DFT results

According to DFT-HSE06, Pb2 S1 Te1 (space group R-3m) (R-3m chemical order, 38% hetero-pairs) has a configurational energy relative to the ordered R-3m structure containing 25% unlike pairs of -0.161 meV per atom.